Simulation summary

compound; symmetry; case; functional; result
TaNiGa; P-62m; +1% (0001) biaxial strain; PET-OMat-S (machine-learned potential); volume 14 Å³ per atom
NbRu2Zn; Fm-3m; -; r2SCAN; "average DOS within approximately ±0.2 eV of the Fermi level 0.819 states/eV per atom; average v_F 3.770 10⁵ m/s"